| Compound | Symmetry | Case | Method | Remark | Result |
|---|---|---|---|---|---|
| sulvanite-type copper vanadium telluride | No. 215 | Mo incorporated on the vanadium sublattice | r2SCAN+rVV10 with HSE06 band edges | further charges may be stable | number of unpaired spins in charge state +1 0.00; number of unpaired spins in charge state 0 1; number of unpaired spins in charge state -1 2 |
| Li2Mg2(SO4)3 | No. 60 | Li self-interstitial, growth conditions giving the lowest defect formation energy | r2SCAN with HSE06 band edges | further charges may be stable | defect formation energy E^f for a mid-gap Fermi level 1.18 eV |
| cubic scandium oxide | No. 206 | N incorporated on the O sublattice next to the O vacancy | HSE | at or just beyond a band edge in HSE06 | double acceptor level (-/2-) above Ev 5.70 eV; double acceptor level (-/2-) below Ec -0.01 eV |
| Y0.25La0.75B4 | No. 127 | random-alloy phase | r²SCAN | - | mean nearest-neighbour Y–B distance 2.88 Å; mean nearest-neighbour La–B distance 2.90 Å |
| cubic yttrium oxide | No. 206 | Ge incorporated on the Y sublattice next to H in an interstitial position | HSE | some electrons of Ge_Y–H_i(-4) may be the host's own; shallow levels aren't counted | most negative stable charge state -4 e |
| Au3F8 | No. 14 | - | r2SCAN+rVV10 | - | E_exf 26.1 meV Å⁻²; exfoliation energy E_exf 97 meV per atom; monolayer ionization energy 8.14 eV |
| Zn2GeSiN4 | No. 4 | Eu incorporated on the Zn sublattice, Wyckoff position 2a (0.08, 0, 0.37) | r2SCAN with HSE06 band edges | - | donor level (+/0) above Ev 2.39 eV; donor level (+/0) below Ec 1.77 eV |
| tantalum arsenide | No. 109 | Y in dilute solid solution | r²SCAN | it replaces Ta | enthalpy of solution at saturation 2.26 eV; volume change 11.4 Å³ per solute atom |
| Sr2ZnS3 | No. 62 | S antisite on the Zn site | r2SCAN with HSE06 band edges | further charges may be stable | zero-phonon line for electron capture in charge state -1 1.65 eV; Franck–Condon relaxation energy on electron trapping by the -1 charge state 0.56 eV; average phonon energy for electron capture in charge state -1 29 meV; Huang–Rhys factor S (lower bound, electron capture, q = -1) 19.6; classical CC-diagram barrier to nonradiative electron trapping by a defect of charge -1 0.52 eV; emission peak energy for radiative electron capture in charge state -1 1.08 eV |
| FeSi64 | No. 215 | (100) facet, terminated by 8 Si, with FeSi8 beneath, from the bulk band edges | HSE | - | ionization potential 5.02 eV |
| TiGa2 | No. 141 | (116) facet, TiGa2-terminated, with TiGa2 beneath | r²SCAN | - | E_vac − EF 4.43 eV |
| Mg6VO8 | Fm-3m | - | r2SCAN+U | - | mean atomic volume 9.9 Å^3/atom |
| Pd2ZrIn | Fm-3m | (100) surface, ending in half a plane of Pd over ZrIn | r²SCAN | - | surface energy σ 1.78 J/m² |
| BaZrP | No. 129 | - | r2SCAN+rVV10 | - | E_exf 35.4 meV Å⁻²; exfoliation energy E_exf 105 meV per atom; N(EF) of the monolayer 0.44 per eV per atom; work function of the layer 2.65 eV; net magnetic moment of the monolayer 0.03 μB per formula unit |
| PbTcO4Br | No. 12 | - | r2SCAN+rVV10 | - | computed direct gap Eg^dir 2.15 eV; computed Eg^SOC 2.02 eV |
| ordered Ge0.5Si0.5S2 | No. 82 | F incorporated on the S sublattice, growth conditions giving the lowest defect formation energy | r2SCAN with HSE06 band edges | - | defect formation energy E^f for a mid-gap Fermi level 1.26 eV |
| Au3In | No. 59 | (100) facet, Au3In-terminated, with Au3In beneath | r²SCAN | - | surface relaxation Δz of the outer Au atoms (relative to the slab center, outward positive) 0.00 Å; surface relaxation Δz of the outer In atoms (relative to the slab center, outward positive) 0.23 Å |
| GaGeAsS | No. 156 | (0001) facet, S-terminated, with Ga beneath, from the bulk band edges | r2SCAN+rVV10 | - | ionization potential 5.00 eV |
| barium titanate | No. 20 | Ti vacancy, Wyck. 8c, x/a = 0.02, y/b = 0.33, z/c = 0.85 | r2SCAN with HSE06 band edges | further charges may be stable | number of unpaired spins in charge state +2 0.00; number of unpaired spins in charge state +1 1; number of unpaired spins in charge state 0 0.00; number of unpaired spins in charge state -4 0.00 |
| LaFe9Si4 | No. 140 | Bi in dilute solid solution | r²SCAN | it replaces Si; with a chemical potential of -0.76 eV for the replaced atom | enthalpy of solution from the pure element 1.62 eV |
| BaIrSbO6 | No. 149 | (10-11) facet, terminated by 2 O, with Ir beneath, from the bulk band edges | r²SCAN | - | ionization potential 5.64 eV |
| Dy2ZrS5 | No. 62 | (001) facet, S-terminated, with 3 S beneath, from the bulk band edges | r²SCAN | 4f levels left out | EA 4.74 eV |
| rutile germanium dioxide | - | vacancy-mediated Ge self-diffusion, q = -4 | RPA+ on r2SCAN's orbitals | not checked against measurements | migration energy for a single jump over the second-shortest distance (3.43 Å) 3.08 eV |
| holmium dihydride | No. 225 | (110) facet, HoH2-terminated, with HoH2 beneath | r²SCAN | - | mean in-plane tensile surface stress 0.6 N/m |
| Na2Ge3P3 | No. 12 | As incorporated on the P sublattice, 4i site, fractional coordinates 0.25, 0, 0.8, growth regime where this defect forms most readily | r2SCAN with HSE06 band edges | Its formation energy is below zero at every Fermi level, so either the crystal takes up this defect in bulk, or a competing phase that would limit it isn't listed | defect formation energy E^f for a mid-gap Fermi level -0.18 eV |
| NdZn11 | No. 141 | neutral Nd vacancy, under neodymium-rich conditions | r²SCAN | - | defect formation energy 3.44 eV |
| hexagonal lanthanum oxide | No. 164 | Sr incorporated on the La sublattice | PBE0 | the host may rearrange around Sr_La(+1) | donor level (+/0) above Ev 0.78 eV |
| Cd0.932Ge0.068Se | No. 186 | random-alloy phase | r2SCAN+rVV10 | - | mean nearest-neighbour Cd–Se distance 2.64 Å; mean nearest-neighbour Ge–Se distance 2.70 Å |
| Y2GeAt2 | No. 166 | - | r2SCAN+rVV10 | - | monolayer electron affinity χ 4.11 eV; out-of-plane distance between a layer's outermost nuclei 7.30 Å; single-layer strain on separation from the parent crystal 0.0 %; repeat distance per layer in the bulk 10.80 Å; shortest interlayer contact distance d_min 4.28 Å |
| Ba3InO | No. 221 | (100) facet, terminated by half a layer of Ba2O, with BaIn beneath | r2SCAN+rVV10 | - | surface energy σ 0.67 J/m² |
| NiPt | No. 166 | (10-11) facet, terminated by half a layer of Ni, with Pt beneath | r²SCAN | - | surface relaxation Δz of the outer Ni atoms (relative to the slab center, outward positive) -0.24 Å |
| monoclinic hafnium oxide | No. 14 | Ca incorporated on the Hf sublattice next to Sn incorporated on the Hf sublattice | HSE | some electrons of Ca_Hf–Sn_Hf(-4) may be the host's own | net spin magnetic moment ms at defect charge -4 0 μ_B |